First-principles data

r²SCAN predicts that Cl-doped Σ5 (001) twist grain boundary in fcc Cu (most favorable segregation site, 1 solute per 0.64 nm²) has a shortest Cl-Cu distance from the solute of 2.30 Å, a Bader charge of the Cl solute of -0.61 e and a Voronoi volume of the Cl solute of 13.9 Å³.